Computed values

## tetragonal ordered CdTe$_{0.25}$Se$_{0.75}$ (space group I-42m, tetragonal), (102) slab
r2SCAN results
ionization potential (IP): 5.82 eV

## tetragonal HfPdAu (space group P4/nmm, tetragonal)
r2SCAN results
volumetric mass density: 15.24 g/cm3
decomposition energy (negative if stable): 19 meV per atom
E$_{coh}$: 5.44 eV/atom
DOS(E$_{F}$): 0.31 per eV per atom

## monoclinic SrRu$_{3}$O$_{6}$ (space group C2/m, monoclinic), (10-1) slab
r2SCAN results
surface formation energy: 1.07 J/m2

## Ta2VO3(AsO4)3 (space group Cc)
HSE06 results
theoretical electronic band gap E$_{g}$ with SOC included: 3.53 eV

## triclinic Mo$_{4}$Tc$_{4}$Ge$_{8}$Si$_{8}$H (space group P1, triclinic), no spin
r2SCAN results
volumetric mass density: 7.40 g/cm3
E$_{coh}$: 4.97 eV/atom
DOS(E$_{F}$): 0.172 per eV per atom

## Cs2Cu6P5 (space group I4/mmm)
r2SCAN results
volumetric mass density: 5.10 g/cm3
decomposition energy (negative if stable): 93 meV per atom
E$_{coh}$: 3.42 eV/atom
DOS(E$_{F}$): 0.53 per eV per atom

## cubic Sr$_{2}$Sb$_{2}$O$_{7}$ (strontium pyroantimonate) (space group Fd-3m, cubic)
r2SCAN+rVV10 results
volumetric mass density: 5.98 g/cm3
decomposition energy (negative if stable): 80 meV per atom
E$_{coh}$: 5.00 eV/atom

## cubic Zr$_{24}$Sn$_{7}$PoO$_{64}$ (space group P-43m, cubic)
r2SCAN results
volumetric mass density: 6.51 g/cm3
decomposition energy (negative if stable): 56 meV per atom
E$_{coh}$: 6.75 eV/atom

## rhombohedral Al$_{3}$VO$_{6}$ (space group R3, rhombohedral), (0001) slab
r2SCAN results
surface formation energy: 1.68 J/m2

## monoclinic Lu$_{3}$HfV$_{4}$O$_{12}$ (space group Pm, monoclinic)
r2SCAN results
volumetric mass density: 8.43 g/cm3
E$_{coh}$: 6.83 eV/atom
DOS(E$_{F}$): 0.17 per eV per atom

## B3 beryllium sulfide, (110) slab
r2SCAN results
surface formation energy: 0.71 J/m2

## Pb15Zr16PoO48 (space group P1)
r2SCAN results
net magnetic moment μ: 0.00 Bohr magnetons per atom

## monoclinic Bi$_{3}$Ta$_{4}$SbO$_{16}$ (space group P2/c, monoclinic)
r2SCAN results
net magnetic moment μ: 0.00 Bohr magnetons per atom

## monoclinic BeGaSiN$_{3}$ (space group P2$_{1}$, monoclinic)
HSE06 results
theoretical smallest direct gap: 5.64 eV
theoretical electronic band gap E$_{g}$ with SOC included: 5.64 eV
volumetric mass density: 4.44 g/cm3
decomposition energy (negative if stable): 44 meV per atom

## monoclinic TaSbO$_{4}$F$_{2}$ (space group C2/m, monoclinic)
HSE06 results
theoretical smallest direct gap: 5.11 eV

## cubic Co$_{2}$HfGe (space group Fm-3m, cubic), (111) slab
r2SCAN results
surface formation energy: 2.38 J/m2